DFT results

HSE06+D3(BJ) predicts that a W vacancy near the interface of amorphous HfO2 on monolayer WSe2 (3.2 Å into the monolayer WSe2 from interface 2, at a site bonded to 6 Se) (remark: one site in one model; the carrier is trapped on other atoms nearby; not converged with the cell's size; this method missed its lab check) has a (-3/-4) charge transition level above the VBM of monolayer WSe2 of 1.37 eV, an E_CBM(monolayer WSe2) − ε(-3/-4) of 0.38 eV, a (-3/-4) charge transition level above the a-HfO2 VBM of 3.66 eV and a (-3/-4) charge transition level below the CBM of amorphous HfO2 of 1.89 eV.
TASK predicts that a Se vacancy with added H near the interface of amorphous Al2O3 on monolayer WSe2 (1.6 Å into the monolayer WSe2 from interface 1) (remark: one site in one model; one charge is only metastable; includes a wider rearrangement of the stack; the same calculation in HSE06 missed its lab check) has a (-1/-2) charge transition level above the VBM of monolayer WSe2 of 2.17 eV.